Simulation summary

BEEF-vdW gives Sc2InAlN4 (#99) a reciprocal of the direction-averaged inverse hole effective mass of 0.661 m_e.
optB88-vdW gives ilmenite-type LiNbO3 (R-3) (+2% biaxial strain in the (11-20) plane, other dimensions held) an energy relative to the unstrained structure of 5.000 meV per atom and an average in-plane stress (tensile positive) of 3.359 GPa.